DFT results

formula, space group, case, theory, adsorption energy of intact H2S (r²SCAN) [eV]
Pd3AsS5, "P212121, No. 19", (001) slab, DFT (r2SCAN), -0.16